First-principles data

| Compound | Symmetry | Theory | Bulk modulus [GPa] |
|---|---|---|---|
| Ca2MgPd13Si2 | P4mm | r2SCAN meta-GGA | 134 |
| La16O23(O2) | P1 | r2SCAN meta-GGA | 117 |